First-principles data

ZrO$_{2}$ (polar orthorhombic, No. 29) doped with Sc and V on 9.38% and 9.38% of the cation sites respectively (0 GPa, Zr$_{26}$Sc$_{3}$V$_{3}$O$_{64}$ quasirandom supercell, single configuration) was studied in HSE06 (remark: linear only in small fields), where its one third of the trace of the static dielectric tensor at fixed strain equals 30.8, its ε$_{a}$ at fixed strain (static, long axis) equals 25.5, its static relative permittivity ε$_{r}$ along the b axis at constant strain equals 33.0 and its ε$_{cc}$(0) at fixed strain, c being the polar axis equals 34.1.